r2SCAN+rVV10 run on Si₇₇N₂₃ glass (at.%, mass density 2.402 g cm⁻³) (remark: a learned potential made the glass) finished: harmonic phonon specific heat at 100 K = 0.255 J g⁻¹ K⁻¹, harmonic phonon specific heat at 150 K = 0.423 J g⁻¹ K⁻¹, harmonic phonon specific heat at 200 K = 0.554 J g⁻¹ K⁻¹, harmonic phonon specific heat at 250 K = 0.652 J g⁻¹ K⁻¹, harmonic phonon specific heat at 300 K = 0.724 J g⁻¹ K⁻¹, harmonic phonon specific heat at 400 K = 0.819 J g⁻¹ K⁻¹